C6H5N3OSe (P2_1, no. 4) (under 6 GPa) was studied in rVV10, where its conduction-band effective mass equals 3.41 m_0.
Within evGW@r2SCAN, InOBr (Pmmn, no. 59) is found to have a calculated E_gap of 4.38 eV.
Within GGA-PBEsol, Pt4Cd3Al (I4/mmm, no. 139) is found to have a lowest q = 0 optical phonon frequency ν_opt (minus sign if imaginary) of 67.18 1/cm.
Within r²SCAN, NbMoAuAl5 (Pmm2) is found to have a bulk modulus of 150 GPa.
Within r²SCAN, CaNi2O3 (Immm, no. 71) is found to have a max. atomic spin moment m_s of 1.658 μ_B.
Within r²SCAN, LaTaN2O (Fmmm, no. 69) (biaxial ε_∥ = +1.5%, (001) plane) is found to have a calculated E_gap of 0.90 eV. Experiment gives unstrained LaTaN2O (perovskite) an optical gap of 2.0 eV (powder, 298 K, diffuse reflectance onset).
Sc2Ag2Cu2InSn (P-4m2, no. 115) was studied in HSE (remark: without LO-TO splitting), where its highest Γ-point phonon frequency equals 228 1/cm.
Within HSE06+D3(BJ), Zr3PtS8 (P-3m1) (remark: doubtful: it includes the strain energy of another functional's geometry) is found to have a formation energy of -1.49 eV per atom.
Within r²SCAN, AuCu6In (P-6m2, no. 187) is found to have an a-axis length of 5.367 Å, a unit-cell parameter c of 4.313 Å, a D_calc of 10.70 g/cm³ and a mean NN distance of 2.585 Å.
Within HSE, MgGa2SSe3 (P1, no. 1) is found to have a conduction-band effective mass of 0.22 m_0.
Within HSE, Ca5Ir3S12 (P-62m, no. 189) (under uniaxial strain of -0.8% in the [1-100] direction) is found to have a calculated E_gap of 0.00 eV.
Within PET-OMat-S (machine-learned potential), Ru2HfVN4 (R3m, no. 160) is found to have a bulk modulus of 232 GPa.
MnWP2 (P63/mmc) was studied in GGA-PBEsol, where its formation energy equals -0.58 eV per atom.
Within MACE-MPA-0 (machine-learned potential), B5N3As2 (Cm, no. 8) (biaxial ε_∥ = -2%, (001) plane) (remark: doubtful: it relaxed to a cell whose proportions differ from the given one's by over 8%) is found to have a V/N of 8.5 Å³ per atom.
Sc5Co4Pd (P4/mmm, no. 123) (biaxial ε_∥ = -1%, (001) plane) was studied in MACE-MPA-0 (machine-learned potential), where its strain-induced change in total energy equals 2.031 meV per atom and its average in-plane stress (tensile positive) equals -2.058 GPa.
Within r²SCAN, MgLa2MoO6 (R-3, no. 148) is found to have a magnetization M of 0.20 μB per atom.